Calculated properties

According to r2SCAN with independent particles and HSE06's gap, at 589 nm, Ag<sub>3</sub>VO<sub>4</sub> in R3c (gap: HSE06, wavelength: 589, thickness: 500) has a sub-direct-gap refractive index n(589 nm) of 2.47 and an optical birefringence at λ = 589 nm (provided ħω is below the direct bandgap) of 0.027. According to r2SCAN with independent particles and HSE06's gap, at 589 nm, AlHS<sub>2</sub> in Cc (gap: HSE06, wavelength: 589, thickness: 500) has a sub-direct-gap refractive index n(589 nm) of 2.08 and an optical birefringence at λ = 589 nm (provided ħω is below the direct bandgap) of 0.129. At the r2SCAN+rVV10 with independent particles and HSE06's gap, at 589 nm level, Na<sub>3</sub>TlF<sub>6</sub> in R3 (gap: HSE06, wavelength: 589, thickness: 500) shows a sub-direct-gap refractive index n(589 nm) of 1.47 and an optical birefringence at λ = 589 nm (provided ħω is below the direct bandgap) of 0.008. According to r2SCAN+rVV10 with independent particles and HSE06's gap, at 589 nm, KNaLuF<sub>5</sub> in C222<sub>1</sub> (gap: HSE06, wavelength: 589, thickness: 500) has a sub-direct-gap refractive index n(589 nm) of 1.44 and an optical birefringence at λ = 589 nm (provided ħω is below the direct bandgap) of 0.009. According to r2SCAN with independent particles and r2SCAN's gap, at 589 nm, Ca(N<sub>3</sub>)<sub>2</sub> in Ccce (gap: own, wavelength: 589, thickness: 500) has a sub-direct-gap refractive index n(589 nm) of 2.07 and an optical birefringence at λ = 589 nm (provided ħω is below the direct bandgap) of 1.145. At the r2SCAN with independent particles and HSE06's gap, at 589 nm level, GeS<sub>2</sub> in Pnma (gap: HSE06, wavelength: 589, thickness: 500) shows a sub-direct-gap refractive index n(589 nm) of 2.43 and an optical birefringence at λ = 589 nm (provided ħω is below the direct bandgap) of 0.037. At the r2SCAN+rVV10 with independent particles and r2SCAN+rVV10's gap, at 589 nm level, CsAuSe in Cmcm (gap: own, wavelength: 589, thickness: 500) shows a sub-direct-gap refractive index n(589 nm) of 2.48 and an optical birefringence at λ = 589 nm (provided ħω is below the direct bandgap) of 0.560. According to r2SCAN with independent particles and HSE06's gap, at 589 nm, spinel Si<sub>3</sub>N<sub>4</sub> (gap: HSE06, wavelength: 589, thickness: 500) has a sub-direct-gap refractive index n(589 nm) of 2.19 and an optical birefringence at λ = 589 nm (provided ħω is below the direct bandgap) of 0.000. At the r2SCAN with independent particles and HSE06's gap, at 589 nm level, ilmenite NaSbO3 in R-3 (gap: HSE06, wavelength: 589, thickness: 500) shows a sub-direct-gap refractive index n(589 nm) of 1.78 and an optical birefringence at λ = 589 nm (provided ħω is below the direct bandgap) of 0.060. According to r2SCAN with independent particles and HSE06's gap, at 589 nm, MgCl<sub>2</sub> in P-31m (gap: HSE06, wavelength: 589, thickness: 500) has a sub-direct-gap refractive index n(589 nm) of 1.77 and an optical birefringence at λ = 589 nm (provided ħω is below the direct bandgap) of 0.007. At the r2SCAN with independent particles and HSE06's gap, at 589 nm level, cristobalite-type BPO<sub>4</sub> (gap: HSE06, wavelength: 589, thickness: 500) shows a sub-direct-gap refractive index n(589 nm) of 1.58 and an optical birefringence at λ = 589 nm (provided ħω is below the direct bandgap) of 0.013. According to r2SCAN with independent particles and G0W0's gap, at 589 nm, Ca<sub>3</sub>AsCl<sub>3</sub> in Pm-3m (gap: G0W0, wavelength: 589, thickness: 500) has a sub-direct-gap refractive index n(589 nm) of 1.97 and an optical birefringence at λ = 589 nm (provided ħω is below the direct bandgap) of 0.000. At the r2SCAN with independent particles and HSE06's gap, at 589 nm level, HgAsS<sub>3</sub> in P-1 (gap: HSE06, wavelength: 589, thickness: 500) shows a sub-direct-gap refractive index n(589 nm) of 3.12 and an optical birefringence at λ = 589 nm (provided ħω is below the direct bandgap) of 0.217. According to r2SCAN with independent particles and HSE06's gap, at 589 nm, brannerite CdV<sub>2</sub>O<sub>6</sub> (gap: HSE06, wavelength: 589, thickness: 500) has a sub-direct-gap refractive index n(589 nm) of 2.42 and an optical birefringence at λ = 589 nm (provided ħω is below the direct bandgap) of 0.271. At the r2SCAN with independent particles and r2SCAN's gap, at 589 nm level, Th(CN<sub>2</sub>)<sub>2</sub> in I4/mmm (gap: own, wavelength: 589, thickness: 500) shows a sub-direct-gap refractive index n(589 nm) of 2.37 and an optical birefringence at λ = 589 nm (provided ħω is below the direct bandgap) of 1.051. According to r2SCAN with independent particles and HSE06's gap, at 589 nm, AlWO<sub>4</sub> in C2/m (gap: HSE06, wavelength: 589, thickness: 500) has a sub-direct-gap refractive index n(589 nm) of 2.43 and an optical birefringence at λ = 589 nm (provided ħω is below the direct bandgap) of 0.523. At the r2SCAN+rVV10 with independent particles and HSE06's gap, at 589 nm level, cotunnite-type SrCl2 in Pnma (gap: HSE06, wavelength: 589, thickness: 500) shows a sub-direct-gap refractive index n(589 nm) of 1.79 and an optical birefringence at λ = 589 nm (provided ħω is below the direct bandgap) of 0.007. At the r2SCAN with independent particles and HSE06's gap, at 589 nm level, ZnSnS<sub>2</sub> in Pnma (gap: HSE06, wavelength: 589, thickness: 500) shows a sub-direct-gap refractive index n(589 nm) of 3.05 and an optical birefringence at λ = 589 nm (provided ħω is below the direct bandgap) of 0.058. According to r2SCAN with independent particles and HSE06's gap, at 589 nm, Li<sub>2</sub>Ge<sub>3</sub>ON<sub>4</sub> in Cm (gap: HSE06, wavelength: 589, thickness: 500) has a sub-direct-gap refractive index n(589 nm) of 2.11 and an optical birefringence at λ = 589 nm (provided ħω is below the direct bandgap) of 0.037. At the r2SCAN with independent particles and HSE06's gap, at 589 nm level, rutile SnO<sub>2</sub> in P4<sub>2</sub>/mnm (gap: HSE06, wavelength: 589, thickness: 500) shows a sub-direct-gap refractive index n(589 nm) of 1.98 and an optical birefringence at λ = 589 nm (provided ħω is below the direct bandgap) of 0.074. According to r2SCAN with independent particles and HSE06's gap, at 589 nm, NaCuCO<sub>3</sub> in P2<sub>1</sub>/m (gap: HSE06, wavelength: 589, thickness: 500) has a sub-direct-gap refractive index n(589 nm) of 1.90 and an optical birefringence at λ = 589 nm (provided ħω is below the direct bandgap) of 0.345. According to r2SCAN with independent particles and HSE06's gap, at 589 nm, NaHfF<sub>5</sub> in Cmcm (gap: HSE06, wavelength: 589, thickness: 500) has a sub-direct-gap refractive index n(589 nm) of 1.45 and an optical birefringence at λ = 589 nm (provided ħω is below the direct bandgap) of 0.014. At the r2SCAN+rVV10 with independent particles and HSE06's gap, at 589 nm level, CsNbO2F2 in P4/mmm (gap: HSE06, wavelength: 589, thickness: 500) shows a sub-direct-gap refractive index n(589 nm) of 1.97 and an optical birefringence at λ = 589 nm (provided ħω is below the direct bandgap) of 0.382. At the r2SCAN with independent particles and r2SCAN's gap, at 589 nm level, Cs<sub>2</sub>HfF<sub>6</sub> in P-3m1 (gap: own, wavelength: 589, thickness: 500) shows a sub-direct-gap refractive index n(589 nm) of 1.56 and an optical birefringence at λ = 589 nm (provided ħω is below the direct bandgap) of 0.019.